First-principles data

Task: estimate the ωB97M-V//r2SCAN+rVV10 result for the reaction Zr* + 4 F* + 4 Al(CH3)3(g) → Zr vacancy + Zr(CH3)4(g) + 4 AlF(CH3)2(g) at a top Zr atom (originally bonded to 6 F) on (1̄11) face of β-ZrF₄ (cell area 1.80 nm²) (remark: r2SCAN+rVV10 missed its lab check on which materials etch).
Answer: overall reaction energy per atom removed 4.12 eV

Q: What does RPBE-D3//r2SCAN+rVV10 give for LaCp3 adsorbed on α-cristobalite SiO2(101) with 4.9 single silanols per nm² (coverage 0.61 per nm², intact) (remark: the same calculation in r2SCAN+rVV10 missed its lab check)?
A: The adsorption energy (negative if bound) is -1.31 eV.

Task: estimate the r2SCAN+rVV10 result for a free-standing (001) slab of polar orthorhombic (Pca21) HfO₂ with 8 cation layers (bulk P ∥ c, 2 H₂O/face taken up in a 26 Å² cell, P+ and P− faces as cut) (remark: not checked against measurements; the film left that phase as it relaxed, and what it became depends on the search).
Answer: change from the bulk in the spacing between cation layers 7 and 8 (counted from the polarization's positive face) 10.4 %

Q: What does rev-vdW-DF2 give for CH₃CH₂CH₂ adsorbed on the Co/Si-terminated CoSi₂(110) surface?
A: The shortest bond from adsorbate C to surface Si is 1.94 Å and the longest C-C bond length within the adsorbate is 1.53 Å.